Q: What does r2SCAN+rVV10 give for tricarbonyl(2,3-dimethylbutadiene)ruthenium adsorbed on a full inhibitor layer of acetic acid (bound by AcOH → C2H3O2* + ½ H2; 6.7 per nm²) on clean Cu(111) surface (supercell area of 1.48 nm²) (remark: not checked against measurements)?
A: The molecular adsorption energy (negative if bound) is -0.44 eV.

Task: estimate the r2SCAN with semicore states result for a Ga atom (bonded to 4 O at 1.80 to 1.88 Å) in amorphous InGaZnO4 (cooled at 3 K/ps) (defect-free, quenched sample 5) (remark: such values missed their lab check; a learned potential made the glass; the sign means little, as η is near 1).
Answer: quadrupole coupling C_Q of ⁷¹Ga -12.0 MHz

Task: estimate the optB88-vdW//rev-vdW-DF2 result for Al(N(CH3)2)2Cl adsorbed on Al-terminated RuAl(100) (remark: the same calculation in rev-vdW-DF2 missed its lab check on binding energies).
Answer: harmonic free energy of adsorption at 10 Pa (200 °C) -1.64 eV, harmonic free energy of adsorption at 10 Pa (300 °C) -1.31 eV and harmonic free energy of adsorption at 10 Pa (400 °C) -0.99 eV

Task: estimate the r2SCAN + Boltzmann transport with a constant mean free path result for TaIrSi (Pnma) (r2SCAN structure, axes b < a < c) (remark: this method missed its lab check; the bands' parts of the mean Hall coefficient nearly cancel, so unequal scattering could change even its sign).
Answer: apparent carrier density from the size of the mean Hall coefficient at 295 K 2.21 ×10²² cm⁻³ and Hall mobility at 295 K per nm of mean free path 0.603 cm²/(V s)

Task: estimate the PBEsol result for polar orthorhombic (Pca21) Hf0.5Zr0.5O2 with Y on 6.25% of the cation sites, compensating vacancies on 1.56% of the O sites and uncompensated vacancies on 1.56% of the O sites (stress-free, one quasi-random Hf15Zr15Y2O62 cell, uniform polarization reversal with the polar and spacer layers swapping roles) (remark: not checked against measurements; an electronic state is unsure).
Answer: switching barrier 42.3 meV per formula unit, energy of the reversed state relative to the start, with the dopants left in place 14.7 meV per formula unit and spontaneous polarization (half the charge switched along c) 46.1 μC/cm²

Task: estimate the r2SCAN with a full core hole result for an O atom (neighbours In at 2.16 Å (which has 5 O), In at 2.17 Å (6 O), In at 2.20 Å (6 O), In at 2.26 Å (6 O)) in amorphous In-Ga-Zn oxide (In:Ga:Zn = 4:2:3) (defect-free, quenched sample 2, 1 eV broadening, energy scale calibrated to ZnO's measured peak) (remark: not checked against measurements; a learned potential made the glass).
Answer: peak cross-section of the O K-edge absorption (1st of 2 peaks) 0.97 Mb and peak cross-section of the O K-edge absorption (2nd of 2 peaks) 0.81 Mb

Task: estimate the r2SCAN ΔSCF on r2SCAN+rVV10 geometries result for a surface Al atom (bonded to 3 N, and to O of the adsorbate; level with the adsorbate-free surface's top heavy atom; one of 2 alike) beside reacted HCOOH (split into CHO2 (on Al) and H (on N)) on bare AlN (10-10) substrate (coverage 1.08 × 10¹⁴ cm⁻²) (remark: its lab check passed, but had no case like this; other products may be lower).
Answer: core-level Al 2p3/2 binding-energy shift (relative to the substrate's own line) 0.42 eV, initial-state part of the Al 2p3/2 shift (relative to the substrate's own line) 0.13 eV and final-state (screening) part of the Al 2p3/2 shift (relative to the substrate's own line) 0.29 eV

Q: What does LAK ΔSCF on r2SCAN geometries give for an O atom (neighbours Ga at 1.83 Å (which has 4 O), Ga at 1.93 Å (4 O), Ga at 2.13 Å (5 O), Zn at 2.24 Å (4 O)) in amorphous Ga-Zn mixed oxide with a molar Ga-to-Zn ratio of 5:1 (quenched, defect-free, sample ID 1) (remark: not checked against measurements; a learned potential made the glass)?
A: The core-level O 1s binding-energy shift (relative to its element's mean in the defect-free film) is 0.32 eV.

Q: What does r2SCAN give for an In atom (bonded to 5 O and 1 H; to 5 O without the defect; 1.92 Å from the defect) at interstitial H (charge -1; as H on metal; nearest metals Zn at 1.7 Å, In at 1.9 Å, Ga at 2.4 Å, Zn at 3.2 Å and In at 3.3 Å) in amorphous indium gallium zinc oxide with an atomic ratio of In:Ga:Zn = 3:1:2 (remark: not checked against measurements; a learned potential made the glass; usually not the lowest form at this charge; without the cell's charged background, about 0.2 eV higher per unit of positive charge; with the core hole its sign may differ)?
A: The initial-state In 1s binding-energy shift (relative to its element's mean in the defect-free film) is 0.12 eV and the initial-state In 1s binding-energy shift (relative to the same atom without the defect) is -0.29 eV.

Q: What does optB88-vdW//rev-vdW-DF2 give for the elementary step cyclo[CCH$_2$CH$_2$CHCHCH$_2$CHCH]* → cyclo[CCCH$_2$CH$_2$CHCHCH$_2$CH]* + H* on the Rh(211) surface (remark: the same calculation in rev-vdW-DF2 missed its lab check)?
A: The activation barrier from the adsorbed reactant is 0.72 eV.

Task: estimate the transition-state theory on optB88-vdW//r2SCAN+rVV10 result for the reaction [C2H5O]* + HfI4 → I* + [C2H5O]HfI3 at a full inhibitor layer of ethanol (bound by EtOH → C2H5O* + ½ H2; 6.7 per nm²), less one molecule per cell, on clean W(110) surface (surface cell area 1.48 nm², p = 10 Pa) (remark: not checked against measurements; a lower path may exist; from a constrained structure, not a true saddle; the reference layer relaxed to a lower form; the separated products may be too high; the top may be a constrained point on the way into the layer; with estimated vibrations).
Answer: log10 of the net rate per site in s⁻¹, ignoring competing reactions (150 °C) -19.9, log10 of the net rate per site in s⁻¹, ignoring competing reactions (250 °C) -16.4 and log10 of the net rate per site in s⁻¹, ignoring competing reactions (350 °C) -13.9

Q: What does transition-state theory on r2SCAN+rVV10 give for the reaction [C2H5O]* + Hf(OtBu)4 → OtBu* + [C2H5O]Hf(OtBu)3 (Hf(OtBu)4 = tetrakis(tert-butoxo)hafnium) at a full inhibitor layer of ethanol (bound by EtOH + OH* → C2H5O* + H2O; 5.9 per nm²) on amorphous HfO2 with 6.7 OH per nm² (1.19 nm² cell, gas at 10 Pa) (remark: not checked against measurements; from a constrained structure, not a true saddle; in the adsorbed product the ligand only bridges to the surface; one patch of a glass that a learned potential made; the constraint may raise the top; with estimated vibrations)?
A: The log10 of the reverse rate constant in s⁻¹ (250 °C) is 9.3.

Q: What does PBE0-D3(BJ)//ωB97X-D3(BJ) give for the electron-impact fragmentation of SiF$_2$BrI gas into the cation SiF$_2$Br⁺ and the atomic anion I⁻ (remark: not checked against measurements)?
A: The thermochemical threshold energy at 0 K is 8.73 eV.

Q: What does r2SCAN-D4//rev-vdW-DF2 give for the sublimation 1/2 Al2(NEt2)2(tBu)2Cl2(s) → AlC8ClH19N(g) (hypothetical molecular crystal built by substitution in the Ga analogue's structure, P-1, 1 f.u. in the primitive cell) (remark: the same calculation in rev-vdW-DF2 missed its lab check on differences between like compounds)?
A: The static sublimation energy (no vibrations) is 188.1 kJ/mol and the sublimation enthalpy at 298 K is 182.2 kJ/mol.

Q: What does transition-state theory on r2SCAN+rVV10 give for the reaction O-H* + MoO2Cl2 → O-MoO2Cl* + HCl at a full inhibitor layer of pyridine (bound by pyridine → pyridine*; 2.1 per nm²), less one molecule per cell, on amorphous SiO2 with 4.1 OH per nm² (1.45 nm² cell, gas at 10 Pa) (remark: not checked against measurements; one patch of a glass that a learned potential made; the slab has a lower form; with estimated vibrations)?
A: The Arrhenius activation energy of the reaction from the adsorbed state (400 °C) is 0.89 eV, the log10 of the prefactor of the reaction from the adsorbed state in s⁻¹ (400 °C) is 13.2, the log10 of the rate constant of the reaction from the adsorbed state in s⁻¹ (400 °C) is 6.6, the log10 of the reverse rate constant in s⁻¹ (400 °C) is 12.1 and the log10 of the reaction probability per collision (400 °C) is -3.6.

Task: estimate the rev-vdW-DF2 result for the reaction 7 Al(CH3)3(g) + TiF4(g) → Al3Ti(s) + 4 AlF(g) + 21 CH3(g) (remark: this method missed its lab check, putting depositions too far uphill).
Answer: electronic reaction energy 41.90 eV, reaction free energy with each gas at 1 bar (200 °C) 29.12 eV, reaction free energy with each gas at 1 bar (300 °C) 26.86 eV and reaction free energy with each gas at 1 bar (400 °C) 24.62 eV